{"formula": "lone K atom on a substrate-free pristine 1H-MoTe₂ single layer", "xc": "HSE06+rVV10 on r²SCAN+rVV10 geometries", "remark": "the same calculation in r2SCAN+rVV10 missed its lab check", "E_sheet + E_free atom − E_sheet+atom at the most stable site [eV]": 1.56, "energy at the penetration transition state, referenced to the free atom [eV]": 3.58}
{"formula": "one Mg atom on suspended single-layer 1T-HfS₂ with a closest-spaced pair of V_S, one per face", "xc": "HSE06+rVV10 on r²SCAN+rVV10 geometries", "remark": "the same calculation in r2SCAN+rVV10 missed its lab check", "E_sheet + E_free atom − E_sheet+atom at the most stable site [eV]": 1.63, "energy at the penetration transition state, referenced to the free atom [eV]": 0.46, "lowest-energy-site energy with respect to an adatom on the pristine monolayer [eV]": -0.45, "energy at the through-sheet saddle point with respect to an adatom on the defect-free sheet [eV]": 1.65}
{"formula": "h-BN monolayer, free-standing, with a 21.8° tilt grain boundary of 5- and 7-membered rings with like-atom N-N bonds, and one Pd atom", "xc": "HSE06+rVV10 on r²SCAN+rVV10 geometries", "remark": "the same calculation in r2SCAN+rVV10 missed its lab check", "E_sheet + E_free atom − E_sheet+atom at the most stable site [eV]": 1.07, "energy at the penetration transition state, referenced to the free atom [eV]": 2.87, "lowest-energy-site energy with respect to an adatom on the pristine monolayer [eV]": -0.08, "energy at the through-sheet saddle point with respect to an adatom on the defect-free sheet [eV]": 3.86}
{"formula": "Cu", "sg": "No. 225", "case": "interstitial C paired with Si substituting for Cu, 108-site cell, d_pair = 3.29 Å, 3 host neighbors in common, CN(C–Cu) = 6", "xc": "DFT-r2SCAN", "remark": "not checked against measurements", "binding energy (positive for attraction) [eV]": -0.132}
{"formula": "single Re atom on freestanding pristine monolayer GaS", "xc": "HSE06+rVV10 on r²SCAN+rVV10 geometries", "remark": "the same calculation in r2SCAN+rVV10 missed its lab check; a second code binds it more weakly", "E_sheet + E_free atom − E_sheet+atom at the most stable site [eV]": 4.10}
{"formula": "one nickel atom on free-standing monolayer 1H-MoS₂ with oxygen in place of one sulfur of the upper face", "xc": "RPBE on r²SCAN+rVV10 geometries", "remark": "the same calculation in r2SCAN+rVV10 missed its lab check", "E_sheet + E_free atom − E_sheet+atom at the most stable site [eV]": 2.65, "energy at the penetration transition state, referenced to the free atom [eV]": 1.85, "lowest-energy-site energy with respect to an adatom on the pristine monolayer [eV]": 0.00, "energy at the through-sheet saddle point with respect to an adatom on the defect-free sheet [eV]": 4.50}
{"formula": "one cobalt atom on free-standing monolayer 1H-MoTe₂ with oxygen in place of one tellurium of the upper face", "xc": "r²SCAN+rVV10", "remark": "this method missed its lab check", "E_sheet + E_free atom − E_sheet+atom at the most stable site [eV]": 2.89, "energy at the penetration transition state, referenced to the free atom [eV]": -1.79, "E_f at the lowest-energy site (μ_Co = bulk Co) [eV]": 2.01, "transition-state energy for passing through the sheet, relative to bulk Co [eV]": 3.10, "lowest-energy-site energy with respect to an adatom on the pristine monolayer [eV]": -0.86, "energy at the through-sheet saddle point with respect to an adatom on the defect-free sheet [eV]": 0.23}
{"formula": "Al", "sg": "No. 225", "case": "interstitial O paired with Si substituting for Al, 108-atom host supercell", "xc": "RPBE on rescaled r²SCAN geometries", "remark": "not checked against measurements; takes r2SCAN's k-mesh correction, which is too large for this functional; may not be converged with the k-mesh", "E_bind for the most energetically favourable geometry found (positive if bound) [eV]": 0.020}
{"formula": "one Al atom on free-standing graphene with a V1 defect (single C vacancy)", "xc": "r²SCAN+rVV10", "remark": "this method missed its lab check", "E_sheet + E_free atom − E_sheet+atom at the most stable site [eV]": 5.59, "energy at the penetration transition state, referenced to the free atom [eV]": -4.21, "E_f at the lowest-energy site (μ_Al = bulk Al) [eV]": -1.86, "transition-state energy for passing through the sheet, relative to bulk Al [eV]": -0.47, "lowest-energy-site energy with respect to an adatom on the pristine monolayer [eV]": -4.52, "energy at the through-sheet saddle point with respect to an adatom on the defect-free sheet [eV]": -3.13}
{"formula": "one Br atom on free-standing monolayer h-BN with a divacancy", "xc": "RPBE-D3(0) on r²SCAN+rVV10 geometries", "remark": "barely checked against measurements", "E_bind at the global-minimum site (free-atom reference, bound states positive) [eV]": 3.01, "energy relative to ½ Br2 (at its deepest site) [eV]": -1.90, "energy relative to an adatom on the pristine sheet (at its deepest site) [eV]": -2.53}
{"formula": "lone Y atom on a substrate-free pristine 1H-MoSe₂ single layer", "xc": "r²SCAN+rVV10", "remark": "this method missed its lab check", "E_sheet + E_free atom − E_sheet+atom at the most stable site [eV]": 2.16, "energy at the penetration transition state, referenced to the free atom [eV]": -0.35, "E_f at the lowest-energy site (μ_Y = bulk Y) [eV]": 2.18, "transition-state energy for passing through the sheet, relative to bulk Y [eV]": 3.98}
{"formula": "NiSi", "sg": "Pnma", "case": "Pt-Pt pair (Pt on Ni's site), MnP type structure, 96-site supercell", "xc": "PBEsol on rescaled r²SCAN geometries", "remark": "not checked against measurements", "E_bind for the most energetically favourable geometry found (positive if bound) [eV]": 0.002}
{"formula": "one Na atom on free-standing monolayer 1H-TaS2 with O in place of one S of the upper face", "xc": "r²SCAN+rVV10 on rev-vdW-DF2 geometries", "remark": "this method missed its lab check; noisy, as this method makes the sheet falsely magnetic", "E_sheet + E_free atom − E_sheet+atom at the most stable site [eV]": 3.36, "energy at the penetration transition state, referenced to the free atom [eV]": 1.93, "lowest-energy-site energy with respect to an adatom on the pristine monolayer [eV]": -0.27, "energy at the through-sheet saddle point with respect to an adatom on the defect-free sheet [eV]": 5.02}
{"formula": "one Pt atom on free-standing monolayer 1T-PtSe2 with one Pt vacancy", "xc": "r²SCAN+rVV10", "remark": "this method missed its lab check; a much deeper state that heals the lattice may be missing; a lower state that displaces an atom of the sheet isn't counted", "E_sheet + E_free atom − E_sheet+atom at the most stable site [eV]": 5.85, "E_f at the lowest-energy site (μ_Pt = bulk Pt) [eV]": 0.26, "lowest-energy-site energy with respect to an adatom on the pristine monolayer [eV]": -2.31}
{"formula": "Zr adatom on free-standing graphene with a F-passivated six-atom pore (one ring missing), one F on each of the 6 rim atoms", "xc": "HSE06+rVV10 on r²SCAN+rVV10 geometries", "remark": "the same calculation in r2SCAN+rVV10 missed its lab check; a lower state that displaces an atom of the sheet isn't counted", "E_sheet + E_free atom − E_sheet+atom at the most stable site [eV]": 2.35, "lowest-energy-site energy with respect to an adatom on the pristine monolayer [eV]": -0.34}
{"formula": "one Rh adatom on unsupported graphene with one missing C atom, under 2% biaxial tension", "xc": "RPBE on r²SCAN+rVV10 geometries", "remark": "the same calculation in r2SCAN+rVV10 missed its lab check", "E_sheet + E_free atom − E_sheet+atom at the most stable site [eV]": 7.94, "energy at the penetration transition state, referenced to the free atom [eV]": -4.73, "lowest-energy-site energy with respect to an adatom on the pristine monolayer [eV]": -6.83, "energy at the through-sheet saddle point with respect to an adatom on the defect-free sheet [eV]": -3.62}
{"formula": "single Pt atom on unsupported pristine single-layer graphene at 4% equibiaxial tensile strain", "xc": "RPBE on r²SCAN+rVV10 geometries", "remark": "the same calculation in r2SCAN+rVV10 missed its lab check", "E_sheet + E_free atom − E_sheet+atom at the most stable site [eV]": 1.34, "energy at the penetration transition state, referenced to the free atom [eV]": 6.01}
{"formula": "one Sn atom on free-standing monolayer 1H-MoSe2 with one Se vacancy in the upper face", "xc": "HSE06+rVV10 on r²SCAN+rVV10 geometries", "remark": "the same calculation in r2SCAN+rVV10 missed its lab check", "E_sheet + E_free atom − E_sheet+atom at the most stable site [eV]": 3.95, "energy at the penetration transition state, referenced to the free atom [eV]": 2.14, "lowest-energy-site energy with respect to an adatom on the pristine monolayer [eV]": -2.84, "energy at the through-sheet saddle point with respect to an adatom on the defect-free sheet [eV]": 3.25}
{"formula": "one Cr adatom on free-standing monolayer 1H-MoS₂ with a 21.8° pentagon/heptagon tilt grain boundary (S-S bonded)", "xc": "r²SCAN+rVV10", "remark": "this method missed its lab check", "E_sheet + E_free atom − E_sheet+atom at the most stable site [eV]": 4.65, "energy at the penetration transition state, referenced to the free atom [eV]": -3.23, "E_f at the lowest-energy site (μ_Cr = bulk Cr) [eV]": -0.90, "transition-state energy for passing through the sheet, relative to bulk Cr [eV]": 0.52, "lowest-energy-site energy with respect to an adatom on the pristine monolayer [eV]": -3.28, "energy at the through-sheet saddle point with respect to an adatom on the defect-free sheet [eV]": -1.85}
{"formula": "one W atom on free-standing monolayer h-BN with a 21.8° tilt boundary of pentagons and heptagons, with B-B bonds", "xc": "rev-vdW-DF2 on r²SCAN+rVV10 geometries", "remark": "the same calculation in r2SCAN+rVV10 missed its lab check", "E_sheet + E_free atom − E_sheet+atom at the most stable site [eV]": 1.03, "energy at the penetration transition state, referenced to the free atom [eV]": -0.04, "lowest-energy-site energy with respect to an adatom on the pristine monolayer [eV]": -0.68, "energy at the through-sheet saddle point with respect to an adatom on the defect-free sheet [eV]": 0.31}
{"formula": "isolated Re atom on suspended single-layer h-BN containing a hexavacancy whose 6 edge atoms are each passivated by one H", "xc": "r²SCAN+rVV10", "remark": "this method missed its lab check; a second code binds it more weakly; a lower state that displaces an atom of the sheet isn't counted", "E_sheet + E_free atom − E_sheet+atom at the most stable site [eV]": 0.45}
{"formula": "one Li atom on free-standing graphene with a six-atom hole (one ring) whose 6 rim atoms are replaced by N", "xc": "r²SCAN+rVV10", "remark": "this method missed its lab check", "E_sheet + E_free atom − E_sheet+atom at the most stable site [eV]": 4.69, "E_f at the lowest-energy site (μ_Li = bulk Li) [eV]": -3.07, "lowest-energy-site energy with respect to an adatom on the pristine monolayer [eV]": -3.30}
{"formula": "Y single atom on defective free-standing 1H-TaS₂ monolayer with one missing Ta atom", "xc": "RPBE on rev-vdW-DF2 geometries", "remark": "the same calculation in r2SCAN+rVV10 missed its lab check", "E_sheet + E_free atom − E_sheet+atom at the most stable site [eV]": 8.95, "energy at the penetration transition state, referenced to the free atom [eV]": -7.35, "lowest-energy-site energy with respect to an adatom on the pristine monolayer [eV]": -3.08, "energy at the through-sheet saddle point with respect to an adatom on the defect-free sheet [eV]": -1.48}
{"formula": "Mn adatom on free-standing graphene with a H-passivated six-atom pore (one ring missing), one H on each of the 6 rim atoms", "xc": "RPBE on r²SCAN+rVV10 geometries", "remark": "the same calculation in r2SCAN+rVV10 missed its lab check", "E_sheet + E_free atom − E_sheet+atom at the most stable site [eV]": 0.23, "energy at the penetration transition state, referenced to the free atom [eV]": 1.01, "lowest-energy-site energy with respect to an adatom on the pristine monolayer [eV]": -0.47, "energy at the through-sheet saddle point with respect to an adatom on the defect-free sheet [eV]": 0.77}
{"formula": "individual Sc atom on a free-standing graphene membrane with one C vacancy, its 3 undercoordinated neighbours replaced by N", "xc": "RPBE on r²SCAN+rVV10 geometries", "remark": "the same calculation in r2SCAN+rVV10 missed its lab check; an electronic state is unsure", "E_sheet + E_free atom − E_sheet+atom at the most stable site [eV]": 5.40, "lowest-energy-site energy with respect to an adatom on the pristine monolayer [eV]": -4.54}
{"formula": "one Sr atom on free-standing graphene with a divacancy whose 4 rim atoms are replaced by N", "xc": "HSE06+rVV10 on r²SCAN+rVV10 geometries", "remark": "the same calculation in r2SCAN+rVV10 missed its lab check", "E_sheet + E_free atom − E_sheet+atom at the most stable site [eV]": 5.81, "energy at the penetration transition state, referenced to the free atom [eV]": -2.00, "lowest-energy-site energy with respect to an adatom on the pristine monolayer [eV]": -4.79, "energy at the through-sheet saddle point with respect to an adatom on the defect-free sheet [eV]": -0.99}
{"formula": "single Bi atom on freestanding pristine monolayer 1T-TiS₂", "xc": "RPBE on r²SCAN+rVV10 geometries", "remark": "the same calculation in r2SCAN+rVV10 missed its lab check", "E_sheet + E_free atom − E_sheet+atom at the most stable site [eV]": 1.01, "energy at the penetration transition state, referenced to the free atom [eV]": 2.38}
{"formula": "one tantalum atom on free-standing monolayer 1H-WSe₂ with oxygen in place of one selenium of the upper face", "xc": "HSE06+rVV10 on r²SCAN+rVV10 geometries", "remark": "the same calculation in r2SCAN+rVV10 missed its lab check; a lower state that displaces an atom of the sheet isn't counted", "E_sheet + E_free atom − E_sheet+atom at the most stable site [eV]": 3.91, "lowest-energy-site energy with respect to an adatom on the pristine monolayer [eV]": -2.06}
{"formula": "Pt/1T-PtS₂ monolayer with one upper-face S monovacancy (one Pt atom, no substrate)", "xc": "rev-vdW-DF2 on r²SCAN+rVV10 geometries", "remark": "the same calculation in r2SCAN+rVV10 missed its lab check", "E_sheet + E_free atom − E_sheet+atom at the most stable site [eV]": 5.62, "energy at the penetration transition state, referenced to the free atom [eV]": -1.98, "lowest-energy-site energy with respect to an adatom on the pristine monolayer [eV]": -2.13, "energy at the through-sheet saddle point with respect to an adatom on the defect-free sheet [eV]": 1.50}
{"formula": "single Ca atom on free-standing ML 1H-WSe₂ with one empty Se column", "xc": "r²SCAN+rVV10", "remark": "this method missed its lab check", "E_sheet + E_free atom − E_sheet+atom at the most stable site [eV]": 3.18, "energy at the penetration transition state, referenced to the free atom [eV]": 1.16, "E_f at the lowest-energy site (μ_Ca = bulk Ca) [eV]": -0.94, "transition-state energy for passing through the sheet, relative to bulk Ca [eV]": 3.40, "lowest-energy-site energy with respect to an adatom on the pristine monolayer [eV]": -2.21, "energy at the through-sheet saddle point with respect to an adatom on the defect-free sheet [eV]": 2.13}
{"formula": "one Cr atom on suspended single-layer 1T-TiS₂ with a closest-spaced pair of V_S, one per face", "xc": "r²SCAN+rVV10", "remark": "this method missed its lab check; includes a lasting relaxation of the sheet; the empty opening is metastable; a lower state that displaces an atom of the sheet isn't counted; a site away from the opening is lower", "E_sheet + E_free atom − E_sheet+atom at the most stable site [eV]": 3.10, "E_f at the lowest-energy site (μ_Cr = bulk Cr) [eV]": 0.65, "lowest-energy-site energy with respect to an adatom on the pristine monolayer [eV]": 0.17}
{"formula": "Li adatom on free-standing 1H-MoS₂ monolayer with a MoS_6 vacancy, one Mo removed with all six nearest S", "xc": "RPBE on r²SCAN+rVV10 geometries", "remark": "the same calculation in r2SCAN+rVV10 missed its lab check; the empty opening is metastable", "E_sheet + E_free atom − E_sheet+atom at the most stable site [eV]": 3.08, "energy at the penetration transition state, referenced to the free atom [eV]": -3.01, "lowest-energy-site energy with respect to an adatom on the pristine monolayer [eV]": -1.67, "energy at the through-sheet saddle point with respect to an adatom on the defect-free sheet [eV]": -1.61}